Simulation summary

With derived from Berry phases for the Born charges (r²SCAN+U), we obtain for Sr4CrTiV2O12 in Cmmm a largest principal Born effective charge of V of 9.71 e.